crystal, symmetry, case, expt., theory, remark, result
trigonal Hf₂TiSe₆, "P3̄m1, No. 164", -, -, AM05, -, electronic density of states near the Fermi level (within about 0.2 eV) 0.141 states/eV per atom
cubic elemental selenium, "Pm3̄m, No. 221", -, -, LDA, -, electronic density of states near the Fermi level (within about 0.2 eV) 0.489 states/eV per atom; ΔE relative to P3121 67.11 meV per atom
MgGePBi, R3m, +0.8% uniaxial strain along [1-100], -, PBE, "doubtful: the k-mesh, or the interpolation on it, may be too coarse", σ_uniaxial (tensile > 0) 0.637 GPa
monoclinic InAlN₂O₈, "C2, No. 5", -, -, SevenNet-l3i5 (machine-learned potential), without LO-TO splitting, highest-frequency Γ mode without LO–TO splitting 1032 cm⁻¹
orthorhombic Ti₂Cl₃I₃, "Amm2, No. 38", -, -, rev-vdW-DF2, -, heat of formation -1.46 eV per atom
tetragonal Ru₂Co₂PtAl₅, "P4mm, No. 99", +1.2% uniaxial strain along [001], -, PBE, -, average Poisson strain -0.362 %
tetragonal W₃MoO₁₂, "P4mm, No. 99", +1.5% biaxial strain in the (001) plane, -, HSE06@PBE, -, computed energy gap 1.78 eV
hexagonal FeCo₂Pt, "P6̄m2, No. 187", -, -, PET-OMat-S (machine-learned potential), -, heat of formation 0.02 eV per atom
hexagonal divanadium nitride, -, +1% uniaxial strain along [11-20], -, PET-OMAD-S (machine-learned potential), -, average volume per atom 10.2 Å^3/atom
InGa3Sb4, Pmm2, -, -, PBE, -, mass density 5.322 g/cm3; ⟨dNN⟩ 2.715 Å; cell length a 4.482 Å; unit-cell edge length b 8.966 Å; unit cell dimension c 6.297 Å; avg. NN distance at the Ga site (4 neighbors) 2.707 Å
L10 NiFe, -, -0.75% biaxial strain in the (001) plane, "unstrained NiFe (tetrataenite, P4/mmm): a = 2.533, c = 3.582 Å (X-ray diffraction), density = 8.275 g/cm³ (calculated from cell)", PBEsol, -, cell length a 2.464 Å; unit cell dimension c 3.556 Å; mass density 8.806 g/cm3; ⟨dNN⟩ 2.464 Å; min. Ni–1NN distance 2.464 Å; longest Ni bond length in the first coordination shell 2.490 Å
orthorhombic SnGeSe₂, "Pmc2₁, No. 26", -4.5% uniaxial strain along [100], -, r2SCAN+rVV10, -, lowest Γ-point phonon frequency excluding acoustic modes (imaginary reported as negative) 30.98 cm⁻¹
2H-CuGaO2, P63/mmc, -, CuGaO2 (R-3m): density = 6.034 g/cm³ (X-ray), PBEsol, -, mass density 6.297 g/cm3; ⟨dNN⟩ 1.878 Å; cell length a 2.971 Å; unit cell dimension c 11.41 Å; avg. NN distance at the Ga site (6 neighbors) 1.991 Å
SnGeO4, Pmn21, -, -, rigid-ion Morse (force field), -, average volume per atom 10.6 Å^3/atom
tetragonal RuNiAl₂, "P4mm, No. 99", +1.5% uniaxial strain along [001], -, PBE, -, average volume per atom 13.0 Å^3/atom
trigonal Ga₂AlN₃, "P3m1, No. 156", P3m1 order with 17% unlike pairs, -, PBEsol, -, mass density 5.214 g/cm3; ⟨dNN⟩ 1.920 Å; cell length a 3.158 Å; unit cell dimension c 15.37 Å
WHfSe2Te2, P-6m2, -1% uniaxial strain along [11-20], -, PBEsol, -, electronic density of states near the Fermi level (within about 0.2 eV) 0.360 states/eV per atom
GaAlAsSb, Pmm2, "-2.25% uniaxial strain along [100], other dimensions held", -, PBEsol, -, ⟨dNN⟩ 2.503 Å; min. Sb–1NN distance 2.589 Å; longest Sb bond length in the first coordination shell 2.619 Å
tetragonal MgSnAs₂, "I4̄2d, No. 122", on the lattice of MgGeAs2, -, r2SCAN, -, ⟨dNN⟩ 2.516 Å; avg. NN distance at the Sn site (4 neighbors) 2.536 Å
α-trigermanium tetranitride, -, -, -, PBE+D3, -, effective mass of electrons 0.24 m₀
ZrVSe4, Pc, -1.2% biaxial strain in the (001) plane, -, HSE06, -, computed energy gap 0.00 eV
Ta4SeTe, -, sheet, -, WC, -, computed energy gap 0.00 eV
tetragonal Ba₂HfMnO₆, "P4/mmm, No. 123", -, -, PBE, not the ground state, cell length a 4.122 Å; unit cell dimension c 8.050 Å; mass density 7.333 g/cm3; ⟨dNN⟩ 2.161 Å
TaCu, R-3m, -, -, r2SCAN, -, average volume per atom 15.4 Å^3/atom
monoclinic Co₃PtSiGe, "Pm, No. 6", on the lattice of Co3NiSiGe, -, PBE, -, ⟨dNN⟩ 2.308 Å; avg. NN distance at the Pt site (13 neighbors) 2.599 Å
trigonal GaAlBi₂, "P3m1, No. 156", -, -, r2SCAN, -, heat of formation 0.00 eV per atom
orthorhombic CdInGaS₄, "P222, No. 16", -, -, r2SCAN, doubtful, direction-averaged hole mass mh (harmonic mean) 0.515 m₀
monoclinic CdMn₂ZnTe₄, "Cm, No. 8", +2% biaxial strain in the (001) plane, -, PBE+U, -, largest atomic spin magnetic moment 4.561 Bohr magnetons
monoclinic Hf₂SiGeO₈, "P2/m, No. 10", -, -, PBEsol, -, average volume per atom 10.5 Å^3/atom
trigonal HfZrNbTe₆, "P3m1, No. 156", -, -, PET-OMat-S (machine-learned potential), doubtful: it includes the strain energy of another functional's geometry, heat of formation -0.68 eV per atom
orthorhombic Ag₅CuIn₂, "Pmm2, No. 25", +5.4% shear strain between [100] and [001], -, PBE, -, electronic density of states near the Fermi level (within about 0.2 eV) 0.338 states/eV per atom; ΔE vs. the undeformed cell 4.110 meV per atom; σ_shear 1.239 GPa
Mn2PCl, P4mm, -, -, vdW-DF-cx, -, magnetic moment per atom 0.00 μB/atom